According to HSE06-D3(BJ)//r2SCAN+rVV10, the reaction O-H* + VO(OiPr)3 → O-V(OH)(OiPr)3* (addition across a double bond) on α-cristobalite SiO2(101) terminated by 4.9 non-geminal single silanol groups per nm² (1.63 nm² simulation cell) (remark: not checked against measurements) has a surface reaction barrier from the adsorbed reactant, E_act of 1.27 eV, a transition state energy with respect to the isolated reactants of -0.13 eV, a reverse barrier of 0.43 eV and an overall reaction barrier, maximum energy rise from any state to a subsequent state of 1.27 eV.

According to rev-vdW-DF2//r2SCAN+rVV10, the reaction GeH3SiH3(g) → GeH2SiH3* + H* (dissociative adsorption) at the two atoms of one dimer (bare Si and bare Si) on 2×1-reconstructed Si(001) with all other surface sites terminated by Cl (computational cell spanning 2.36 nm^2) (remark: r2SCAN+rVV10 missed its lab check on barriers) has an E(TS) − E(adsorbed reactants) of 0.33 eV, an ETS relative to the separated reactants of -0.48 eV and a reverse barrier of 1.93 eV.

At the r2SCAN+rVV10 level, the etch step NF3(g) → 3 F (each on 1 Si) + N (on 1 N), with the surface's Si-N parted, and Si-N and Si-N formed (NF3 breaking its N-F bond) on pristine β-Si3N4(0001) (lateral cell size: 1.50 nm²) (remark: not checked against measurements; no saddle was found; the barrier from the intact adsorbed state is unknown; the surface is metastable, as it has a lower form) shows an activation energy relative to the start of the reaction path of 0.00 eV.

According to RPBE//r2SCAN+rVV10, the etch step (*Ge)(*GeH)GeBr2 + HBr(g) → (*Ge)GeBr3 + *GeH2 (HBr breaking the Ge-Ge chain bond; once the site has reacted with 1 HBr) on Ge(110):H (1 H per top Ge) (lateral cell size: 1.36 nm²) (remark: r2SCAN+rVV10 missed its lab check on barriers; other bonds change too) has an E(TS) − E(adsorbed reactants) of 0.35 eV, a barrier height relative to the separated reactants of 0.41 eV, a reverse barrier of 0.86 eV and an effective barrier (largest energy rise from an earlier to a later state along the pathway) of 0.41 eV.